At the PBE+D3(BJ) level, SiS2 in P21/c, No. 14 shows a mean interlayer distance of 5.978 angstrom. According to DFT-PBE, a (010) thin film of CoFe (parent-cubic {110} orientation, with a thickness of about 10 Å) has a DOS near E_F (about ±0.2 eV) of 0.837 states/eV per atom, a spin polarization near E_F of -59.98 % and a maximum atom-resolved spin moment of 2.857 Bohr magnetons. According to DFT-PBEsol, InGaNAs(11-20) surface in R3m, No. 160 (5.4 Å thick) has an ionization potential (IP) of 4.60 eV. At the DFT-PBEsol level, MnTe in P63/mmc, No. 194 shows a magnetization M of 1.00 μB per atom. At the DFT-r2SCAN level, W substituting for Nb in Zr2NbC2N in P-3m1 (1 in 4) shows a DOS near E_F (about ±0.4 eV) of 0.249 states/eV per atom. At the DFT-PBEsol level, PdAuSn8 in C222 shows an a-axis lattice constant of 6.491 angstrom, a b lattice parameter of 11.57 angstrom, a lattice parameter c of 6.424 angstrom, a crystallographic density D_x of 8.626 g cm⁻³, a nearest-neighbor distance averaged over all atoms of 2.795 angstrom and a shortest interatomic distance of 2.787 angstrom. At the DFT (LDA) level, a 2D sheet of BiIr2NbS8 (remark: doubtful) shows an EA of 5.85 eV. At the LAK level, AlBAs2(11-20) surface in R3m, No. 160 (9.1 Å thick) (remark: doubtful: it includes the strain energy of another functional's geometry) shows a specific surface energy of 0.64 J/m2. According to DFT-PBE, Co2Cu(001) surface in P2/m, No. 10 (18.2 Å thick) has an electron work function of 4.85 eV. At the PET-OMat-S+D3(BJ) (machine-learned potential) level, CuInSTe in I212121 shows a ΔH_f of -0.33 eV/atom. According to SevenNet-l3i5 (machine-learned potential), ordered In2S2.5Se0.5 in C2, No. 5 has a ΔH_f of -0.50 eV/atom. According to HSE06@PBE, NbNO(110) surface in I41md, No. 109 (9.7 Å thick) has an ionization potential (IP) of 7.03 eV.